* MoW₂TaSe₈ (Cm), Te at the Se position (site 8 of 8), dopant: Te, 12.5%: r²SCAN+D3(BJ) lattice parameter a 26.90 Å, cell parameter along the b axis 3.370 Å, c-axis lattice parameter 5.836 Å, mean dopant–neighbour distance over the 3 closest atoms 2.732 Å, ΔV/V (per-atom volumes) 3.241 %
* Ni₃Pt₃Fe₄Mn₂ (P4mm): DFT-PBEsol lattice parameter a 2.655 Å, c-axis lattice parameter 21.16 Å
* Ga₂ZnGeO₆ (P-3m1): DFT-r2SCAN lattice parameter a 3.017 Å, c-axis lattice parameter 14.25 Å
* Zn₃WZr₄ (P4/mmm), Ni at the Zn position (next to 1 W, 5 Zn and 8 Zr), substitution level 1/12: DFT-r2SCAN lattice parameter a 3.357 Å, c-axis lattice parameter 13.12 Å, mean dopant–neighbour distance over the 14 closest atoms 3.071 Å, ΔV/V (per-atom volumes) -0.742 %
* stannite Cu2ZnGeS4 (I-42m), Te substituting for Zn, 1 in 5: DFT-r2SCAN lattice parameter a 5.388 Å, c-axis lattice parameter 10.51 Å, mean dopant–neighbour distance over the 4 closest atoms 2.777 Å, ΔV/V (per-atom volumes) 3.007 %
* A15 SnTa₃, Li at the Sn position, substitution level 1/8: DFT-r2SCAN lattice parameter a 5.280 Å, mean dopant–neighbour distance over the 12 closest atoms 2.906 Å, ΔV/V (per-atom volumes) -0.772 %
* hafnium digermanide (HfGe₂) (P3₂12), Sc at the Hf position, substitution level 1/9: DFT-r2SCAN lattice parameter a 5.108 Å, c-axis lattice parameter 7.029 Å, mean dopant–neighbour distance over the 10 closest atoms 2.895 Å, ΔV/V (per-atom volumes) 0.428 %
* ZnNiPt₂ (P4/mmm): DFT-r2SCAN lattice parameter a 3.916 Å, c-axis lattice parameter 3.528 Å
* UAgCu4 (F-43m), Ta substituting for U, 1 in 4: DFT-PBEsol (remark: not the ground state) lattice parameter a 6.975 Å, mean dopant–neighbour distance over the 16 closest atoms 2.866 Å, ΔV/V (per-atom volumes) -2.490 %
* Bi₈K₂Se₁₃ (P-1), As at the Se position (site 4 of 7), substitution level 1/26: DFT-r2SCAN lattice parameter a 4.185 Å, cell parameter along the b axis 12.22 Å, c-axis lattice parameter 13.89 Å, mean dopant–neighbour distance over the 3 closest atoms 2.841 Å, ΔV/V (per-atom volumes) -0.717 %
* ordered Sc₀.₅In₀.₂₅Al₀.₂₅N (P4mm): DFT-r2SCAN lattice parameter a 3.166 Å, c-axis lattice parameter 8.827 Å
* ordered ZrSe₁.₅Te₀.₅ (Cc): rev-vdW-DF2 lattice parameter a 13.79 Å, cell parameter along the b axis 7.624 Å, c-axis lattice parameter 6.603 Å, mass density 5.514 g cm⁻³, average nearest-neighbor distance ⟨dNN⟩ 2.715 Å, ∠(a, c) of the conventional cell 108.4 degrees